First-principles data

Compound & Symmetry & System & Functional & Result \\
\hline
Zr$_{2}$TiAu & P4/mmm & +1.6% biaxial strain in the (100) plane, other dimensions held & optB86b-vdW & N(E) within ~0.2 eV of E$_{F}$ 0.923 states/eV per atom; Fermi velocity averaged over the Fermi surface 2.631 10⁵ m/s \\
Ba$_{2}$CaSe$_{3}$ & P$\bar{3}$m1 & - & PBEsol & long-wavelength refractive index n$_{∞}$ averaged over polarisation directions 2.391; birefringence (n$_{e}$ − n$_{o}$) 0.018 \\